Within GGA-PBEsol, Ba2SrPt3Sb3(10-10) surface [R32] (9.1 Å thick) is found to have an average nearest-neighbor distance of 2.777 Å, a vertical distance between the film's topmost and bottommost nuclei of 7.420 Å and a minimum interatomic distance of 2.569 Å.

GdFeO3-type SRO(0 0 1) surface (5.5 Å thick) was studied in GGA-PBEsol, where its average nearest-neighbor distance equals 2.019 Å, its vertical distance between the film's topmost and bottommost nuclei equals 5.013 Å and its minimum interatomic distance equals 1.856 Å.

ordered AlAs0.5P0.5(0 1 0) surface [Pmc21] (13.6 Å thick) was studied in GGA-PBEsol, where its average nearest-neighbor distance equals 2.383 Å, its vertical distance between the film's topmost and bottommost nuclei equals 11.85 Å and its minimum interatomic distance equals 2.361 Å.

Within GGA-PBEsol, an atomically thin sheet of Si3H (F substitution at the outermost H sites) is found to have an average nearest-neighbor distance of 1.975 Å and a geometric thickness (center to center of the outermost atoms) of 10.27 Å.

Within GGA-PBEsol, the (101) surface of KFe2As2 [I4/mmm] (7.1 Å film) is found to have an average nearest-neighbor distance of 2.498 Å, a vertical distance between the film's topmost and bottommost nuclei of 6.147 Å and a minimum interatomic distance of 2.279 Å.

YAuGe(11-20) surface [P63mc] (4.5 Å thick) was studied in GGA-PBE, where its average nearest-neighbor distance equals 2.781 Å, its vertical distance between the film's topmost and bottommost nuclei equals 2.537 Å and its minimum interatomic distance equals 2.702 Å.

Within GGA-PBEsol, the (010) surface of CdZnO2 [Pmn21] (6.1 Å film) is found to have an average nearest-neighbor distance of 1.928 Å, a vertical distance between the film's topmost and bottommost nuclei of 4.991 Å and a minimum interatomic distance of 1.884 Å.

Within r²SCAN, ε-Hf3N2(11-20) surface (9.6 Å thick) is found to have an average nearest-neighbor distance of 2.168 Å, a vertical distance between the film's topmost and bottommost nuclei of 7.986 Å and a minimum interatomic distance of 2.039 Å.

Within GGA-PBEsol, Al2CS(11-20) surface [R3m] (5.1 Å thick) is found to have an average nearest-neighbor distance of 1.999 Å, a vertical distance between the film's topmost and bottommost nuclei of 3.813 Å and a minimum interatomic distance of 1.854 Å.

Within GGA-PBE, ordered Cd0.5Zn0.5S(10-10) surface [P63mc] (10.4 Å thick) is found to have an average nearest-neighbor distance of 2.364 Å, a vertical distance between the film's topmost and bottommost nuclei of 9.448 Å and a minimum interatomic distance of 2.284 Å.

Within GGA-PBE, the (010) surface of Cd4SeTe3 [Cm] (6.9 Å film) is found to have an average nearest-neighbor distance of 2.740 Å, a vertical distance between the film's topmost and bottommost nuclei of 5.064 Å and a minimum interatomic distance of 2.613 Å.

rock-salt zinc oxide(1 1 0) surface [Fm-3m] (10.7 Å thick) was studied in GGA-PBE, where its average nearest-neighbor distance equals 2.097 Å, its vertical distance between the film's topmost and bottommost nuclei equals 9.073 Å and its minimum interatomic distance equals 2.051 Å.